| formula | case | method | remark | result |
|---|---|---|---|---|
| amorphous In-Ga oxide (In:Ga = 1:2) | O atom (bonded to 3 Ga; to 4 Ga without the defect; 3.40 Å from the defect) at interstitial H (charge -1; as H on metal; nearest metals In at 1.7 Å, In at 2.3 Å, Ga at 3.0 Å, In at 3.1 Å and Ga at 3.1 Å) | r²SCAN | such values missed their lab check; a learned potential made the glass; usually not the lowest form at this charge | nuclear quadrupole coupling constant C_Q of ¹⁷O 3.24 MHz; η (EFG) 0.31 |
| amorphous In-Ga-Zn oxide (In:Ga:Zn = 3:2:1) | O atom (bonded to 3 In and 1 Zn at 1.96 to 2.22 Å), defect-free, quenched sample 5 | HSE06 on r2SCAN geometries | such values missed their lab check; a learned potential made the glass | nuclear quadrupole coupling constant C_Q of ¹⁷O 1.93 MHz |